crystal	symmetry	theory	remark	result
Ga2Mg3Ca3	P-62m, hexagonal	PET-OMAD-S (machine-learned potential)	-	elastic constant C44 25.16 GPa; VRH Poisson's ratio 0.291; longitudinal wave speed c_L in a polycrystal 4.513 km/s; transverse sound velocity v_t of the polycrystalline aggregate 2.450 km/s; Θ_D (elastic) 274.3 K
Ni2Rh2AsP	P4mm, tetragonal	PET-OMat-S (machine-learned potential)	-	elastic constant C44 70.79 GPa; VRH Poisson's ratio 0.341; longitudinal wave speed c_L in a polycrystal 5.729 km/s; transverse sound velocity v_t of the polycrystalline aggregate 2.816 km/s; Θ_D (elastic) 403.1 K
ordered Sn0.2Si0.8C	R3m, rhombohedral	PET-OMat-S+D3(BJ) (machine-learned potential)	-	elastic constant C44 139.1 GPa; VRH Poisson's ratio 0.174; Vickers hardness (empirical model) 23.70 GPa; longitudinal wave speed c_L in a polycrystal 9.657 km/s; transverse sound velocity v_t of the polycrystalline aggregate 6.066 km/s; Θ_D (elastic) 885.2 K
MgZrIrTl	F-43m	DFT-PBEsol	-	elastic constant C44 79.36 GPa; VRH Poisson's ratio 0.384
Zn4SSe2Te	P3m1	PET-OMat-S (machine-learned potential)	-	elastic constant C44 20.25 GPa; VRH Poisson's ratio 0.299; longitudinal wave speed c_L in a polycrystal 4.173 km/s; transverse sound velocity v_t of the polycrystalline aggregate 2.236 km/s; Θ_D (elastic) 257.1 K
CuAl2AsSe2	I-4m2	PET-OMat-S (machine-learned potential)	-	elastic constant C44 41.89 GPa; VRH Poisson's ratio 0.290; longitudinal wave speed c_L in a polycrystal 5.009 km/s; transverse sound velocity v_t of the polycrystalline aggregate 2.726 km/s; Θ_D (elastic) 320.1 K
Th4N4I3Br	I4mm, tetragonal	PET-MAD-S 1.6 (machine-learned potential)	-	elastic constant C44 8.56 GPa; VRH Poisson's ratio 0.165; longitudinal wave speed c_L in a polycrystal 2.754 km/s; transverse sound velocity v_t of the polycrystalline aggregate 1.744 km/s; Θ_D (elastic) 191.4 K
InCuMg2S4	I-42m, tetragonal	PET-MAD-S 1.6 (machine-learned potential)	-	elastic constant C44 33.15 GPa; VRH Poisson's ratio 0.343; longitudinal wave speed c_L in a polycrystal 5.252 km/s; transverse sound velocity v_t of the polycrystalline aggregate 2.571 km/s; Θ_D (elastic) 306.9 K
ordered Ba0.25Ca0.75Te	Pm-3m, cubic	DFT-PBEsol	-	elastic constant C44 15.07 GPa; VRH Poisson's ratio 0.254; longitudinal wave speed c_L in a polycrystal 3.812 km/s; transverse sound velocity v_t of the polycrystalline aggregate 2.191 km/s; Θ_D (elastic) 222.8 K
SnCuP	P-62m	PET-OMAD-S (machine-learned potential)	-	elastic constant C44 19.61 GPa; VRH Poisson's ratio 0.406; longitudinal wave speed c_L in a polycrystal 4.070 km/s; transverse sound velocity v_t of the polycrystalline aggregate 1.623 km/s; Θ_D (elastic) 212.0 K
In3AgAs2Se2	P-4m2, tetragonal	DFT-PBEsol	-	elastic constant C44 24.41 GPa; VRH Poisson's ratio 0.344; longitudinal wave speed c_L in a polycrystal 3.754 km/s; transverse sound velocity v_t of the polycrystalline aggregate 1.831 km/s; Θ_D (elastic) 202.2 K
CdAs2PbO6	R3, rhombohedral	SevenNet-l3i5 (machine-learned potential)	-	elastic constant C44 1.57 GPa; VRH Poisson's ratio 0.374; longitudinal wave speed c_L in a polycrystal 2.523 km/s; transverse sound velocity v_t of the polycrystalline aggregate 1.131 km/s; Θ_D (elastic) 145.5 K
KInW2O8	P-3m1	PET-OMat-S (machine-learned potential)	-	elastic constant C44 13.03 GPa; Γ-point frequency of the computational cell's topmost phonon branch 952.2 cm⁻¹; VRH Poisson's ratio 0.261; longitudinal wave speed c_L in a polycrystal 3.370 km/s; transverse sound velocity v_t of the polycrystalline aggregate 1.916 km/s; Θ_D (elastic) 237.4 K
Hg3Zn2Se5	R3m	SevenNet-0 (machine-learned potential)	-	elastic constant C44 10.22 GPa; VRH Poisson's ratio 0.372; longitudinal wave speed c_L in a polycrystal 3.080 km/s; transverse sound velocity v_t of the polycrystalline aggregate 1.390 km/s; Θ_D (elastic) 154.0 K
ZnHgCd4S6	P3m1, trigonal	Stillinger-Weber (force field)	-	elastic constant C44 33.41 GPa; VRH Poisson's ratio 0.268; longitudinal wave speed c_L in a polycrystal 4.758 km/s; transverse sound velocity v_t of the polycrystalline aggregate 2.677 km/s; Θ_D (elastic) 307.7 K
CuAgSi	P-6m2, hexagonal	SevenNet-0 (machine-learned potential)	doubtful: it relaxed to a cell whose proportions differ from the given one's by over 8%	elastic constant C44 12.64 GPa; VRH Poisson's ratio 0.421
MgPdYGe2	I-4m2, tetragonal	MACE-MPA-0 (machine-learned potential)	-	elastic constant C44 38.25 GPa; VRH Poisson's ratio 0.308; longitudinal wave speed c_L in a polycrystal 4.718 km/s; transverse sound velocity v_t of the polycrystalline aggregate 2.486 km/s; Θ_D (elastic) 309.7 K
Cd3Zn4Se7	R3	Stillinger-Weber (force field)	-	elastic constant C44 27.56 GPa; VRH Poisson's ratio 0.290; longitudinal wave speed c_L in a polycrystal 4.287 km/s; transverse sound velocity v_t of the polycrystalline aggregate 2.333 km/s; Θ_D (elastic) 265.8 K
SnInCa2	P4/mmm, tetragonal	PET-OMat-S (machine-learned potential)	-	elastic constant C44 28.48 GPa; VRH Poisson's ratio 0.180; longitudinal wave speed c_L in a polycrystal 3.953 km/s; transverse sound velocity v_t of the polycrystalline aggregate 2.469 km/s; Θ_D (elastic) 265.6 K
Mo2VNb	Fm-3m, cubic	DFT-PBEsol	-	elastic constant C44 62.65 GPa; direction-averaged ω_p 7.917 eV; ρ_0λ averaged over transport directions 6.254 10⁻¹⁶ Ω m²; VRH Poisson's ratio 0.343; longitudinal wave speed c_L in a polycrystal 6.128 km/s; transverse sound velocity v_t of the polycrystalline aggregate 2.997 km/s
Ge5SSe3Te	R3m, rhombohedral	PET-OMAD-S (machine-learned potential)	-	elastic constant C44 36.69 GPa; VRH Poisson's ratio 0.256; longitudinal wave speed c_L in a polycrystal 3.693 km/s; transverse sound velocity v_t of the polycrystalline aggregate 2.115 km/s; Θ_D (elastic) 248.6 K
ZnLiSbO4	I-4, tetragonal	PET-OMAD-S+D3(BJ) (machine-learned potential)	-	elastic constant C44 36.04 GPa; VRH Poisson's ratio 0.338
NiNa2Sr2O2Se2	I4/mmm, tetragonal	DFT-r2SCAN	doubtful	elastic constant C44 36.15 GPa; VRH Poisson's ratio 0.243; longitudinal wave speed c_L in a polycrystal 4.916 km/s; transverse sound velocity v_t of the polycrystalline aggregate 2.865 km/s; Θ_D (elastic) 354.3 K
Nb2ZrSi2	P4/mbm, tetragonal	PET-OMAD-S (machine-learned potential)	-	elastic constant C44 103.4 GPa; VRH Poisson's ratio 0.237; longitudinal wave speed c_L in a polycrystal 6.568 km/s; transverse sound velocity v_t of the polycrystalline aggregate 3.857 km/s; Θ_D (elastic) 501.4 K